Formula & Symmetry & Case & Theory & Result \\
\hline
orthorhombic ordered W0.5Mo0.5N & Pmm2, #25 & point defect Nb(W), 1 of 8 replaced & PBE & average DOS within approximately ±0.4 eV of the Fermi level 0.526 states/eV per atom \\
Ti4CN3 & C2/m & (010) surface, 6.0 Å film & PBEsol & surface energy γ 3.26 J/m² \\